Task: estimate the r2SCAN+rVV10 result for PmHg2Te (Cmcm).
Answer: calculated density 10.38 g cm⁻³, formation energy ΔE_cp relative to the most competing phases -16 meV atom⁻¹ and D(E_F) 0.49 per eV per atom